[rev-vdW-DF2] Pd₂Se₃S (P2₁), -0.5% uniaxial strain along [010]: V/N = 20.9 Å3/atom
[PBE+U] Cs₆VSiF₁₄ (Cmmm): maximum site-projected spin moment = 0.980 μ_B